| crystal | space group | case | theory | remark | result |
|---|---|---|---|---|---|
| Co2RhMgC | P4/mmm, #123 | neutral Mg-on-Rh antisite defect, 30-site supercell, all Δμ = 0 relative to the elemental phases | r²SCAN | doubtful | formation energy E_f 1.16 eV |
| PtRu2Nb | P4/mmm, #123 | Ta on the Nb site, 1 out of 8 | r²SCAN | - | cell parameter a 3.919 Å; lattice parameter c 3.846 Å; ⟨d_NN⟩ (dopant site, 12-fold coordination) 2.752 Å; relative change in volume per atom -0.010 % |
| RhBr3 | C2/m | - | HSE06+D3 | - | mean spacing of neighbouring layers 6.220 Å |
| Nb3AsP2(010) slab | Fdd2, #43 | 3.6 Å thick film | MACE-MPA-0 (machine-learned potential) | - | surface energy per unit area 1.67 J m-2 |